DFT results

Au2BaS4Sn (#20) by r²SCAN+rVV10 → ratio of bulk to shear moduli (K/G) 2.44, longitudinal sound velocity 3.02 km/s, transverse acoustic velocity 1.56 km/s, Debye sound velocity v_D 1.74 km/s, θ_Debye 177 K, minimal lattice thermal conductivity (k_min) 0.40 W/(m·K)
GaGd3O (#221) by r2SCAN (remark: metallic, and in good metals electrons carry most of the heat) → ratio of bulk to shear moduli (K/G) 1.76, longitudinal sound velocity 4.18 km/s, transverse acoustic velocity 2.37 km/s, Debye sound velocity v_D 2.64 km/s, θ_Debye 283 K, minimal lattice thermal conductivity (k_min) 0.64 W/(m·K)